Computed values

Within r2SCAN on r2SCAN+rVV10 geometries, a freestanding (0001)-oriented film of wurtzite AlN (P63mc, 7 cation layers thick) (2×2 lateral cell, 3 adsorbed OH⁻ on the positive polar face and 3 H⁺ on the negative one, 1 Ga on Al sites per 33 Å² in the first cation layer of the negative face) (remark: the same calculation in r2SCAN+rVV10 missed its lab check) is found to have a segregation energy from the film's middle (negative if favorable) of -0.063 eV per Ga.